First-principles data

Q: What does HSE06 ΔSCF give for a Si atom (bonded to 3 O at 1.65 to 1.66 Å and 1 Si at 2.42 Å; 1.4 Å from the defect's centre; 5.2 Å into the amorphous SiO2 from the interface) at an O vacancy (charge 0; 6.2 Å into the amorphous SiO2 from the interface) in a stack of monoclinic HfO2(001) on amorphous SiO2 (remark: atoms' shifts narrowly missed their lab check; one small model of the interface; the frozen core made Si's shifts 12% too large in test molecules)?
A: The core-level Si 2p binding-energy shift (relative to the same atom without the defect) is -0.67 eV.

Task: estimate the r2SCAN on HSE06 geometries result for interstitial Au (Au(i)) in sapphire (Al2O3) (charge 0, spin 1/2, about C1 symmetry, nucleus: Al with 5 O at 1.77 to 2.10 Å, 2.41 Å from the atom with the most spin) (remark: this charge is never the stable one).
Answer: quadrupole coupling eQVzz/h of ²⁷Al -6.75 MHz and net spin on the atom (in its Voronoi cell) 0.044 electrons

Q: What does r2SCAN on HSE06 geometries give for the N–N complex (N(O)–N(O)) in zircon-type ZrSiO4 (charge +1, spin 1/2, about C1 symmetry, nucleus: N with 1 N at 1.36 Å, 1 Si at 1.78 Å and 1 Zr at 2.16 Å, part of the defect and with the most spin) (remark: a lower, rearranged state exists; in a test radical the isotropic part was over 25% off the all-electron value)?
A: The isotropic ¹⁴N hyperfine coupling a is 44.0 MHz and the axial ¹⁴N hyperfine coupling b (A∥ = a + 2b) is 30.7 MHz.

Task: estimate the B3LYP-D4/C-PCM result for the first transition state for Zn–Te bond cleavage in Zn(OH)(H2O)2-TeH (ZnTe cluster model) by HF in water (3 further explicit waters, etchant at 1 mol/L, a path on which the metal first binds the new group; at this point: Zn-F forms).
Answer: Zn-Te distance (bond to the leaving group) 2.660 Å, magnitude of the imaginary frequency 102 cm-1, Zn-F distance (forming bond) 2.372 Å and angle between the forming bond and the bond to the leaving group 168 degrees

Task: estimate the PBEsol on HSE06 geometries result for the Al–Si complex (Al(Hf)–Si(Hf)) in baddeleyite-type HfO2 (charge 0, spin 1/2, about C1 symmetry, nucleus: Al with 6 O at 1.86 to 2.01 Å, part of the defect, 4.95 Å from the atom with the most spin) (remark: a lower, rearranged state exists).
Answer: quadrupole coupling eQVzz/h of ²⁷Al 5.75 MHz and net spin on the atom (in its Voronoi cell) 0.000 electrons

Q: What does r2SCAN give for N on O's site in rutile SnO2 in P42/mnm (net spin 1 μB at charge +4 and 2 μB at charge +3, in a metastable form at charge +4) (remark: it has rearranged away from the named sites; the same atoms are lower as another defect; one charge is never the lowest (negative U); one vibration describes it poorly; one charge would lose its carrier to a band; from an extrapolated curve; such values missed their lab check)?
A: The Huang Rhys factor (charge +4, from the geometry of charge +3) is 45 and the Huang Rhys factor (charge +3, from the geometry of charge +4) is 100.

Q: What does rev-vdW-DF2 give for O2 adsorbed on the Ru(0001) surface precovered with 2.9 × 10^14 CH2CHCH2/cm² (1.02 nm² cell) (remark: this method missed its lab check on clean surfaces; an adsorbed state may be short-lived)?
A: The adsorption energy (negative if bound) is -2.38 eV.

Q: What does HSE06 ΔSCF on r2SCAN+rVV10 geometries give for a C atom (in CH3; bonded to 3 H, and to Al of the surface) of reacted GaMe3 (split into C2H6Ga (on Al and F) and CH3 (on Al)) on AlN(0001), with three F for every four top Al atoms (coverage 1.00 per nm²) (remark: its lab check passed, but had no case like this; the slab has an unscreened polarization field; the slab's own field lowers the top's lines by roughly 0.55 eV against the substrate's; other products may be lower)?
A: The core-level C 1s binding energy (from the vacuum level of the adsorbate-free surface, calibrated to one measured line) is 288.57 eV.

Task: estimate the r2SCAN result for an O atom (bonded to 3 In at 2.03 to 2.13 Å) in non-crystalline In-Ga oxide of metal composition In:Ga = 2:1 (defect-free, quenched sample 8) (remark: such values missed their lab check; a learned potential made the glass).
Answer: quadrupole coupling C_Q of ¹⁷O 4.83 MHz and field-gradient asymmetry η 0.35

Q: What does ωB97X-D3(BJ) give for the gas-phase reaction WBr3F2 + HF → WBr2F3 + HBr?
A: The W-Br distance (reacting bond in the first reactant) is 2.36 Å, the W-Br Mayer bond order (reacting bond in the first reactant) is 1.25, the Hirshfeld charge on the W in the first reactant is 0.62 e, the H-F distance (reacting bond in the second reactant) is 0.93 Å and the H-F Mayer bond order (reacting bond in the second reactant) is 0.97.

Q: What does PBEsol on r2SCAN geometries give for Ag diffusion via vacancies in V2N in P-31m, no. 162 (on V's site, paired with a vacancy of V) (remark: not checked against measurements; activation energies built on it missed their lab check)?
A: The migration barrier (in all three dimensions) is 2.83 eV and the top of the highest hop in which the guest moves (above the lowest guest-vacancy pair) is 1.45 eV.

Q: What does B3LYP-D4/C-PCM give for the cleavage of the Si–O bond in the Ga silicate model cluster SiF3-OGa(OH)2(H2O) by aqueous OH⁻ (3 further explicit waters, etchant at 1 mol/L, associative path) (remark: this method missed its lab check; the vibrations don't confirm a saddle; the metal has fewer neighbors than in many solids, so may react far more easily than its film; the metal may hold too few waters; forms with a further bridge, which can be much lower, were left out)?
A: The Gibbs energy rise at 25 °C (between the two points that set ωB97M-V's barrier) is 36.4 kJ/mol.

Q: What does r2SCAN molecular dynamics give for one impact of a neutral 25 eV Xe atom on F-passivated 2×1 Si(100) surface with each dimer atom capped by a single F (incident along the normal, aimed at a point 0.1 Å from the highest Si atom, on a line that passes 0.59 Å from F 1.5 Å above the top and 0.10 Å from Si at the top, slab at 0 K, at the moment of the greatest force on the projectile) (remark: one trajectory, not a mean)?
A: The force on the projectile is 12.1 eV/Å, the distance from the projectile to the nearest F atom is 1.98 Å, the depth of the projectile (below the host's highest atom, negative above it) is -3.05 Å and the kinetic energy of the projectile is 18.24 eV.

Q: What does ωB97M-V/C-PCM//B3LYP-D4 give for the aqueous Si-N bond scission in Si(OSiH3)(NH2)2-NHSiH3, a silicon oxynitride cluster, by HF in the presence of H3PO4 (3 further explicit waters, etchant at 1 mol/L, its parts already together, associative path) (remark: this method missed its lab check; in ωB97M-V/SMD it lies below a neighboring minimum, so is no barrier from that side)?
A: The Gibbs energy of the second transition state relative to the separated reactants (H transfer, 25 °C) is -37.8 kJ/mol.

Q: What does HSE06 give for the La–Sc complex (La(Zr)–Sc(Zr)) in baddeleyite (ZrO2) (charge -1, spin 1/2, about C1 symmetry, nucleus: Zr with 7 O at 2.06 to 2.23 Å, 3.11 Å from the atom with the most spin) (remark: this charge is never the stable one; the isotropic part is numerically unsure by about 3 MHz; the isotropic part lacks core polarization)?
A: The principal ⁹¹Zr hyperfine value (smallest in size) is 4.82 MHz, the principal ⁹¹Zr hyperfine value (middle in size) is 4.94 MHz and the principal ⁹¹Zr hyperfine value (largest in size) is 5.60 MHz.

Task: estimate the HSE06 result for interstitial H (H(i)) in ordered Mg0.125Zn0.875Se in F-43m, no. 216 (an ordered alloy, with the pure elements as reservoirs) (remark: a lower state may be missing; not checked against measurements).
Answer: formation energy with Fermi level in mid gap 1.23 eV, most stable charge with Fermi level in mid gap 1 e, formation energy with Fermi level at valence band top (charge +1) -0.02 eV and formation energy with Fermi level at valence band top (charge -1) 3.39 eV